DFT results

lanthanum palladium arsenide LaPdAs (space group Cmcm); PBEsol; B0: 103 GPa
Tl2ZrBr6 (space group R-3), sheet, 3 layers; r²SCAN+rVV10; energy of cleavage: 0.3 J/m2
silver(311) surface, slab thickness = 8.6 Å; TM (remark: doubtful: it includes the strain energy of another functional's geometry); surface energy γ: 1.4 J/m2 [expt.: Ag (Fm-3m): mean surface energy 1.13 J/m² (solid-vapor interface)]
Ga5Al2Sb7 (space group I-4m2), Sn substituting for Sb (site 4 of 4), 14.3% Sn; HSE06; computed energy gap between occupied and unoccupied states: 0.000 eV
Ca2Ta2O7 (space group Fd-3m), Ge substituting for O (next to 4 Ca), 1 in 28; r2SCAN; energy of substitution: 10.1 eV
intermetallic Ba2SrMg (space group P4/mmm), lead substitutional on magnesium, substituted fraction x = 1/8; r2SCAN; cell parameter a: 4.379 Å; c: 10.84 Å; mean dopant-site bond length (CN = 8): 3.662 Å; ΔV/V (per-atom volumes): -0.279 %
GaAl3P2As2(11-20) surface (space group P3m1), slab thickness = 3.9 Å; PET-MAD-S 1.6 (machine-learned potential); surface energy γ: 0.7 J/m2
strontium magnesium silicide SrMgSi (space group Pnma), (100) surface plane, slab thickness = 7.7 Å; TASK; ionization energy: 3.2 eV
intermetallic MnCo3PtNi3 (space group Pmm2), aluminum substitutional on cobalt (next to 4 Co, 2 Mn, 4 Ni and 2 Pt), substituted fraction x = 1/12; PBEsol; cell parameter a: 3.517 Å; cell length b: 3.576 Å; c: 7.201 Å; mean dopant-site bond length (CN = 12): 2.550 Å; ΔV/V (per-atom volumes): 0.702 %
intermetallic UHg2(10-11) surface (space group P6/mmm), slab thickness = 9.8 Å; PBEsol+SOC; surface energy γ: 1.1 J/m2
BaWO4 (space group C2/c), As substituting for W, 1 in 4; PBEsol; energy of substitution: 5.7 eV
Mg3S2Se (space group Cm); LDA; harmonic mean of the directional hole effective masses: 0.624 m₀
AlICl6 (space group P21), Te substituting for I, 1 in 6; PET-OMat-S (machine-learned potential) (remark: doubtful: it includes the strain energy of another functional's geometry); energy of substitution: -0.9 eV
intermetallic HfTiAl2 (space group P4/mmm), neutral titanium on the hafnium site, 32-atom host supercell, chemical potentials taken from the elemental phases; r2SCAN; defect formation energy: -0.1 eV
intermetallic TiPd4Au3 (space group C2/m); r2SCAN; cell parameter a: 5.709 Å; cell length b: 5.710 Å; c: 8.281 Å
Ra2TeH2 (space group I4/mmm); PET-MAD-S 1.6 (machine-learned potential) (remark: without LO-TO splitting); highest Γ-point phonon frequency: 717 cm^-1